When the reaction BCl3(g) + H* → BCl2* + HCl(g) (exchange with a surface group; the two bonds swap partners) at a surface Si atom that is rebonded to a step on H-covered Si(001)-2×1 with rebonded SB steps (4.73 nm² cell) is calculated with r2SCAN+rVV10, the ZPE(TS) − ZPE(adsorbed state) is -0.08 eV, the zero-point vibrational energy (ZPVE) correction to the TS energy, relative to the separated reactants is -0.06 eV, the ΔZPE_ads before reaction is 0.01 eV and the zero-point vibrational energy (ZPVE) correction to the reaction energy between separated reactants and separated products is -0.05 eV. When the reaction O-AlMe(OiPr)* + H → O-AlMe* + iPrOH (ligand's removal by a hydrogen atom; following O-H* + AlMe2(OiPr) → O-AlMe(OiPr)* + CH4; the grafted Al is bonded to one O and one OH of the surface) on α-cristobalite SiO2(101) with 4.9 Q3 silanols (single Si-OH) per nm² (lateral cell area of 1.63 nm²) is calculated with r2SCAN+rVV10, the ZPE(TS) − ZPE(adsorbed state) is 0.18 eV, the zero-point vibrational energy (ZPVE) correction to the TS energy, relative to the separated reactants is 0.21 eV, the ΔZPE_ads before reaction is 0.02 eV and the zero-point vibrational energy (ZPVE) correction to the reaction energy between separated reactants and separated products is 0.22 eV.